Calculated properties

Formula  System  Method  Remark  Transition-state energy relative to the isolated neutral site and gas-phase H2 [eV]  E_FS − E(site⁰) − E(H2, gas) [eV]
intact Zn–O bond near the interface of amorphous Al2O3 on a ZnO(11-20) substrate  0.1 Å into the ZnO from interface 1, total charge 0, reaction: Zn-O + H2 → Zn-H + H-O  HSE  one path at one site in one model; not checked against measurements  2.52  2.10